DFT results

According to PBEsol, a (100)-oriented CoPt$_2$Cu$_4$ surface (Immm, No. 71) (4.0 Å film) has a magnetic moment per atom of 0.4 μB per atom. At the HSE06 level, a (11$\bar{2}$0)-oriented LaFe surface (R$\bar{3}$m, No. 166) (7.9 Å film) (remark: doubtful: the result may owe much to the strain of another method's geometry) shows a magnetic moment per atom of 0.7 μB per atom. According to HSE12, the (100) surface of TbNi2B2C (I4/mmm) (7.0 Å film) has a magnetic moment per atom of 1.1 μB per atom. According to LDA, a (10$\bar{1}$0)-oriented IrNi$_5$ surface (P$\bar{6}$2m, No. 189) (11.3 Å film) has a magnetic moment per atom of 0.6 μB per atom. According to r²SCAN, RhPtNi2 (P4mm) has a magnetic moment per atom of 0.7 μB per atom. At the HISS level, the (100) surface of Ba2UCuO6 (I4/m) (8.5 Å film) shows a magnetic moment per atom of 0.1 μB per atom. At the LDA+U level, a (001)-oriented LiMnF$_4$ surface (P2$_1$/c, No. 14) (13.1 Å film) shows a magnetic moment per atom of 0.7 μB per atom. According to r²SCAN, MoRu$_2$Co (P$\bar{6}$m2, No. 187) has a magnetic moment per atom of 0.6 μB per atom. At the PBEsol level, a (110)-oriented Sr$_2$Mn$_2$SnO$_8$ surface (C2/m, No. 12) (15.5 Å film) shows a magnetic moment per atom of 0.5 μB per atom. At the LDA level, Co$_2$Cu$_5$ (R$\bar{3}$m, No. 166) shows a magnetic moment per atom of 0.4 μB per atom. At the LDA level, a (111)-oriented L12 Mn$_3$Sb surface (8.7 Å film) shows a magnetic moment per atom of 2.1 μB per atom. According to r²SCAN, a (100)-oriented CoAlGe surface (P4/nmm, No. 129) (11.7 Å film) has a magnetic moment per atom of 0.1 μB per atom.